First-principles data

SevenNet-l3i5 (machine-learned potential) run on In1 Pd1 Ti2 (space group P4/mmm) finished: c44 = 49.84 GPa, ν_VRH = 0.393, v_L (polycrystal) = 4.693 km/s, S-wave velocity of the polycrystalline material = 1.970 km/s, Debye temperature from elastic constants = 255.4 K
PET-MAD-S 1.6 (machine-learned potential) run on F4 H1 Li5 (space group R-3m) finished: c44 = 45.92 GPa, ν_VRH = 0.182, v_L (polycrystal) = 7.517 km/s, S-wave velocity of the polycrystalline material = 4.689 km/s, Debye temperature from elastic constants = 769.3 K